Computed values

| crystal | theory | remark | result |
|---|---|---|---|
| AlY–hafnium oxide interface | r2SCAN meta-GGA | a learned potential made the glass; this method failed a lab check: effective work function on HfO₂ | effective gate work function φm,eff 3.37 eV |
| Au3Hf on amorphous Al2O3 | r2SCAN meta-GGA | a learned potential made the glass; this method failed a lab check: effective work function on HfO₂ | effective gate work function φm,eff 4.36 eV |
| LaTa–hafnium silicate interface | r2SCAN meta-GGA | a learned potential made the glass; this method failed a lab check: effective work function on HfO₂ | effective gate work function φm,eff 3.74 eV |
| magnesium–zirconia interface | r2SCAN meta-GGA | a learned potential made the glass; this method failed a lab check: effective work function on HfO₂ | effective gate work function φm,eff 3.50 eV |
| HfV–zirconia interface | r2SCAN meta-GGA | a learned potential made the glass; this method failed a lab check: effective work function on HfO₂ | effective gate work function φm,eff 3.73 eV |
| AuBa–silica interface | r2SCAN meta-GGA | a learned potential made the glass | effective gate work function φm,eff 2.91 eV; vacuum WF of the gate electrode with the dielectric removed 2.31 eV; unrelaxed W_sep 1.99 J/m2 |
| zirconium trialuminide–alumina interface | r2SCAN meta-GGA | a learned potential made the glass; this method failed a lab check: effective work function on HfO₂ | effective gate work function φm,eff 3.73 eV |
| Sc3Au on amorphous Al2O3 | r2SCAN meta-GGA | a learned potential made the glass; this method failed a lab check: effective work function on HfO₂ | effective gate work function φm,eff 3.46 eV |
| osmium–alumina interface | r2SCAN meta-GGA | a learned potential made the glass; this method failed a lab check: effective work function on HfO₂ | effective gate work function φm,eff 4.50 eV |
| Al3Ba on amorphous SiO2 | r2SCAN meta-GGA | a learned potential made the glass | effective gate work function φm,eff 2.96 eV; vacuum WF of the gate electrode with the dielectric removed 2.19 eV; unrelaxed W_sep 1.30 J/m2 |
| antimony–zirconia interface | r2SCAN meta-GGA | a learned potential made the glass; this method failed a lab check: effective work function on HfO₂ | effective gate work function φm,eff 4.57 eV |
| Sb3Hf on amorphous HfO2 | r2SCAN meta-GGA | a learned potential made the glass; this method failed a lab check: effective work function on HfO₂ | effective gate work function φm,eff 4.19 eV |
| Au3Al on amorphous HfO2 | r2SCAN meta-GGA | a learned potential made the glass; this method failed a lab check: effective work function on HfO₂ | effective gate work function φm,eff 4.10 eV |
| Ca3Au–hafnium oxide interface | r2SCAN meta-GGA | a learned potential made the glass; this method failed a lab check: effective work function on HfO₂ | effective gate work function φm,eff 3.27 eV |
| Ir3Al–zirconia interface | r2SCAN meta-GGA | a learned potential made the glass; this method failed a lab check: effective work function on HfO₂ | effective gate work function φm,eff 4.53 eV |
| Pt3Ni–silica interface | r2SCAN meta-GGA | a learned potential made the glass | effective gate work function φm,eff 4.98 eV; vacuum WF of the gate electrode with the dielectric removed 5.35 eV; unrelaxed W_sep 0.484 J/m2 |